Simulation summary

## In$_{3}$AlNSb$_{3}$ (Pmm2), +1% biaxial strain parallel to (001)
PET-OMat-S (machine-learned potential) results
energy relative to the unstrained cell: 1.104 meV/atom
mean in-plane stress, positive in tension: 0.608 GPa

## SnGe$_{4}$SiN$_{8}$ (C2/m), (010)-plane biaxial strain: +2.4%, cell clamped out of plane
PET-OMAD-S (machine-learned potential) results
energy relative to the unstrained cell: 19.94 meV/atom
mean in-plane stress, positive in tension: 12.10 GPa

## SnSi4C5 (P3m1), +1.6% biaxial strain in the (0001) plane
GFN1-xTB (tight binding) results
energy relative to the unstrained cell: 8.922 meV/atom
mean in-plane stress, positive in tension: 7.460 GPa

## TaMoSe$_{4}$, sheet, ε$_{biax}$ = -1.2% in plane
SevenNet-l3i5 (machine-learned potential) results
energy relative to the unstrained cell: 3.735 meV/atom
mean in-plane stress, positive in tension: -1.515 N/m

## Ti$_{2}$NbN$_{3}$ (Immm), +1% biaxial strain parallel to (100)
PET-MAD-S 1.6 (machine-learned potential) results
energy relative to the unstrained cell: 3.128 meV/atom
mean in-plane stress, positive in tension: 4.800 GPa

## Bi$_{2}$Se$_{2}$Te, sheet, ε$_{biax}$ = +2% in plane
PBE results
energy relative to the unstrained cell: 5.163 meV/atom
mean in-plane stress, positive in tension: 1.389 N/m

## Zr$_{3}$HfO$_{8}$ (P$\bar{4}$m2), (001)-plane biaxial strain: +2%, cell clamped out of plane
PBEsol results
energy relative to the unstrained cell: 15.27 meV/atom
mean in-plane stress, positive in tension: 11.16 GPa

## RbAlPBr (Cc), +1.5% biaxial strain in the (100) plane, other dimensions held
PBEsol results
energy relative to the unstrained cell: 1.426 meV/atom
mean in-plane stress, positive in tension: 0.541 GPa

## ZrW$_{2}$ (Fd$\bar{3}$m), (001)-plane biaxial strain: -3.6%, cell clamped out of plane
EAM (force field) results
energy relative to the unstrained cell: 82.76 meV/atom
mean in-plane stress, positive in tension: -21.51 GPa

## Pb$_{4}$S$_{3}$Se (R$\bar{3}$m), -0.8% [0001] uniaxial strain
PBEsol results
energy relative to the unstrained cell: 0.283 meV/atom
uniaxial stress, positive in tension: -0.414 GPa

## Pb4 S1 Se1 Te2 (P4/mmm), +4.5% shear strain between [001] and [110]
PET-OMAD-S (machine-learned potential) results
energy relative to the unstrained cell: 1.842 meV/atom
shear stress: 0.435 GPa

## MgCdF$_{4}$ (Cmmm), +3% biaxial strain parallel to (010)
LDA results
energy relative to the unstrained cell: 17.60 meV/atom
mean in-plane stress, positive in tension: 6.936 GPa